Calculated properties

Crystal, Symmetry, Case, Theory, Remark, Result
FeMn3Ni6Pd2, "Pmm2, orthorhombic", -, hybrid DFT (HSE06), -, density of states within about 0.4 eV of the Fermi energy 0.276 states/eV per atom; degree of spin polarisation around EF -30.88 %; highest spin moment of any atom 4.043 μB
HgPb2SSeTe, "Cm, monoclinic", -, MACE-MPA-0 (machine-learned potential), -, wavenumber of the lowest-lying optical phonon at the Brillouin zone centre (negative if imaginary) -59.51 cm^-1
Co2Pt2Rh, "C2/m, monoclinic", -, MACE-MPA-0 (machine-learned potential), -, GH 103.5 GPa; polycrystalline Young's modulus (Hill) 271.0 GPa; VRH Poisson's ratio 0.309; longitudinal wave velocity of the polycrystalline aggregate 5.042 km/s; polycrystalline transverse sound velocity 2.650 km/s; elastic Debye temperature θD 368.1 K
AuMg3Rh4, "I41/amd, tetragonal", at 2.5 GPa, DFT (r2SCAN), -, volume per atom 14.7 Å³ per atom
F6MgV, "Cm, monoclinic", -, hybrid DFT (HSE06), -, computed band gap Eg 3.23 eV
CrN4NbV2, "I-4m2, tetragonal", -, PET-OMat-S (machine-learned potential), -, volume per atom 9.5 Å³ per atom
fluorite-type H2Pd, -, -, DFT (r2SCAN), -, GH 23.74 GPa; polycrystalline Young's modulus (Hill) 67.91 GPa; VRH Poisson's ratio 0.430; longitudinal wave velocity of the polycrystalline aggregate 4.874 km/s; polycrystalline transverse sound velocity 1.704 km/s; elastic Debye temperature θD 296.7 K
Fe3Mn2Pd3, "Pmmm, orthorhombic", +1.6% biaxial strain in the (001) plane, PBEsol+DMFT, not the ground state, computed band gap Eg 0.00 eV
W3S2Se2Te2, P3m1, -2% biaxial strain in the (0001) plane, rev-vdW-DF2, doubtful: the gap is so narrow that the bands may be crossed or inverted, computed band gap Eg 0.03 eV
Fe2I2O4Sr3, "I4/mmm, tetragonal", -, DFT (r2SCAN), -, volume per atom 20.1 Å³ per atom
Ca4H6BrCl, C2/m, -3% uniaxial strain along [010], MS0, -, electron band mass 0.66 m₀
Co2Ge2La, "I4/mmm, tetragonal", -, DFT (r2SCAN), without LO-TO splitting, highest optical phonon frequency at Γ 283 cm^-1
NiAgCu3, Cm, -, optB88-vdW, -, density of states within about 0.2 eV of the Fermi energy 0.431 states/eV per atom
La6InGe2, P-62m, on the lattice of La6InSn2, hybrid DFT (HSE06), -, density of states within about 0.2 eV of the Fermi energy 0.840 states/eV per atom
Fe3Ge, "Pm-3n, cubic", -, DFT (r2SCAN), -, ρ 8.069 g/cm³; average nearest-neighbor distance 2.380 Å; lattice constant a 4.624 Å; mean bond length between the Fe site and its 14 nearest neighbours 2.687 Å
Al5B2P2As5, R3m, +2% biaxial strain in the (0001) plane, DFT (r2SCAN), -, lattice constant a 3.876 Å; length of lattice vector c 65.32 Å; ρ 3.477 g/cm³; average nearest-neighbor distance 2.295 Å; shortest P nearest-neighbour distance 2.313 Å; longest P bond length in the first coordination shell 2.371 Å